Computed values

Within LAK on r2SCAN geometries, an O atom (bonded to 2 In and 2 Zn; 2.72 Å from the defect) at an O vacancy (charge 0; the missing O was bonded to 2 In and 2 Zn; nearest metals In at 1.5 Å, Zn at 1.9 Å, In at 2.6 Å, Zn at 3.0 Å and Zn at 3.0 Å) in amorphous In-Zn oxide (In:Zn = 1:2) (remark: such values missed their lab check; a learned potential made the glass) is found to have a ¹⁷O quadrupole coupling constant (C_Q) of 1.91 MHz.